Computed values

With optPBE-vdW, we obtain for monoclinic Ta4ReTe10 [Cm] (+2% biaxial strain in the (001) plane) an electronic density of states near the Fermi level (within about 0.4 eV) of 0.542 states/eV per atom. Calculations on orthorhombic HfPd6Al [Amm2] with r2SCAN yield an electronic density of states near the Fermi level (within about 0.4 eV) of 0.434 states/eV per atom and a relative energy E_rel (reference: P4/mmm ordering) of 10.81 meV/atom. With r2SCAN-L, we obtain for tetragonal SnPtS4 [I41md] (on the lattice of TiPtS4) an electronic density of states near the Fermi level (within about 0.4 eV) of 0.440 states/eV per atom. With HSE06, we obtain for orthorhombic Al8N2P4SbAs [Amm2] (-2.25% uniaxial strain along [001], other dimensions held) an electronic density of states near the Fermi level (within about 0.4 eV) of 0.027 states/eV per atom. Calculations on orthorhombic Cr3CP [Cmcm] (no spin) with PBEsol yield an electronic density of states near the Fermi level (within about 0.4 eV) of 1.019 states/eV per atom and a ΔE vs. ferromagnetic start of 0.85 meV per Cr atom. Calculations on cubic Ni4CuSe8 [F-43m] with optB88-vdW yield an electronic density of states near the Fermi level (within about 0.4 eV) of 0.585 states/eV per atom. With PBEsol, we obtain for monoclinic Ti3NbAl8 [Cm] (+2% uniaxial strain along [010]) an electronic density of states near the Fermi level (within about 0.4 eV) of 0.455 states/eV per atom, an energy relative to the unstrained structure of 2.998 meV/atom and an applied uniaxial stress (σ > 0 for tension) of 3.239 GPa. With PBEsol+SOC, we obtain for rhombohedral AmBi [R-3m] an electronic density of states near the Fermi level (within about 0.4 eV) of 2.071 states/eV per atom, a maximum local spin moment of 6.056 μB and a maximum magnitude of the site-projected orbital moment of 1.005 μB. With rSCAN, we obtain for cubic Ag3AsO4 [P-43n] an electronic density of states near the Fermi level (within about 0.4 eV) of 0.247 states/eV per atom. Calculations on monoclinic WPO5 [C2/c] with HSE06 yield an electronic density of states near the Fermi level (within about 0.4 eV) of 0.254 states/eV per atom. With LDA, we obtain for monoclinic ZrTa6C7 [C2/m] (+3% biaxial strain in the (001) plane) an electronic density of states near the Fermi level (within about 0.4 eV) of 0.323 states/eV per atom. With MS-B86bl, we obtain for triclinic Nb3VAu2 [P-1] an electronic density of states near the Fermi level (within about 0.4 eV) of 0.703 states/eV per atom. With OFR2, we obtain for orthorhombic Co3Ru3Al5Ge [Cmm2] an electronic density of states near the Fermi level (within about 0.4 eV) of 0.497 states/eV per atom. Calculations on monoclinic VTa5C6 [C2/m] (on the lattice of VZr5C6) with r2SCAN yield an electronic density of states near the Fermi level (within about 0.4 eV) of 0.441 states/eV per atom. With HSE06, we obtain for monoclinic IrCo2PdGa4 [C2/m] (R-3m order) an electronic density of states near the Fermi level (within about 0.4 eV) of 0.246 states/eV per atom, a DOS spin polarization near EF of -2.34 % and a maximum local spin moment of 1.643 μB. With LDA, we obtain for monoclinic Sc5GeSeS4 [C2/m] (+2.4% biaxial strain in the (010) plane) an electronic density of states near the Fermi level (within about 0.4 eV) of 0.244 states/eV per atom. Calculations on rhombohedral SiSb2Te4 [R-3m] (R-3m order with 20% unlike pairs) with LDA yield an electronic density of states near the Fermi level (within about 0.4 eV) of 0.365 states/eV per atom. With r2SCAN, we obtain for tetragonal V3Se [I-42m] (+3% uniaxial strain along [001]) an electronic density of states near the Fermi level (within about 0.4 eV) of 0.844 states/eV per atom, an energy relative to the unstrained structure of 7.287 meV/atom and an applied uniaxial stress (σ > 0 for tension) of 5.545 GPa. Calculations on monoclinic VWO5 [C2/c] with vdW-DF-cx yield an electronic density of states near the Fermi level (within about 0.4 eV) of 0.383 states/eV per atom. Calculations on hexagonal U2Ni3Al [P63/mmc] (+2.4% uniaxial strain along [11-20]) with PBEsol yield an electronic density of states near the Fermi level (within about 0.4 eV) of 1.783 states/eV per atom, a DOS spin polarization near EF of 19.48 %, a maximum local spin moment of 0.910 μB, an energy relative to the unstrained structure of 3.420 meV/atom and an applied uniaxial stress (σ > 0 for tension) of 2.956 GPa. With r2SCAN, we obtain for Zr2ScFe2Cu [I4mm] an electronic density of states near the Fermi level (within about 0.4 eV) of 0.600 states/eV per atom. Calculations on Ti4NO [I41md] with PBEsol+SOC yield an electronic density of states near the Fermi level (within about 0.4 eV) of 0.548 states/eV per atom. Calculations on monoclinic CeSb5 [C2/m] with PBEsol+D4 yield an electronic density of states near the Fermi level (within about 0.4 eV) of 1.316 states/eV per atom. Calculations on trigonal Sn3Pt2Se10 [P-3m1] with r2SCAN+D3(BJ) yield an electronic density of states near the Fermi level (within about 0.4 eV) of 0.098 states/eV per atom.